Simulation summary

At the HISS level, Cd3ZnS2Se2 (R3m) shows a computed band gap of 2.20 eV.
According to LC-ωPBE, SrSnO3 (Imma) (+2.25% [001]/[100] shear strain) has a computed band gap of 9.03 eV. In the lab, unstrained SrSnO3 (perovskite, Pnma) shows an optical gap of 4.06 eV.
At the SevenNet-l3i5 (machine-learned potential) level, GeSb3 (R-3m) shows a formation energy of 0.07 eV/atom.
According to GGA-PBEsol, rock-salt SrO (+1.2% [001]/[110] shear strain) has an energy relative to the unstrained cell of 0.413 meV/atom and a shear stress of 0.648 GPa.
At the HLE16 level, Sr2AgAs (Fm-3m) shows a birefringence (extraordinary less ordinary index) of 0.000.
According to BLYP, HfZrTa2V4Ge4 (I4mm) (remark: doubtful: it includes the strain energy of another functional's geometry) has a formation energy of -0.33 eV/atom.
According to GGA-PBEsol, TeSeO6 (Pnn2) (remark: doubtful) has a static dielectric constant of 12.0.
At the r²SCAN level, In5GaN5As (P3m1) shows a density of 6.580 g/cm³, a mean distance to the nearest neighbour of 2.147 Å, a lattice constant a of 3.563 Å, a lattice constant c of 18.11 Å and a mean distance from the N site to its 4 nearest neighbours of 2.153 Å.